First-principles data

Compound  Symmetry  Functional  Remark  Result
rhombohedral Sc3SbSTe5  No. 160  rev-vdW-DF2  -  average volume per atom 28.9 Å³ per atom
monoclinic BiPb2Pd8  No. 12  hybrid DFT (HSE06)  doubtful: it includes the strain energy of another functional's geometry  ΔE_f -0.42 eV atom⁻¹
tetragonal Zn4CdSe5  No. 139  PET-OMat-S (machine-learned potential)  without LO-TO splitting  top zone-centre optical mode 168 cm⁻¹
YbMn2Ga2  I4/mmm  MS-B86bl  not the ground state; 4f moments left out  magnetization M 1.20 μB per atom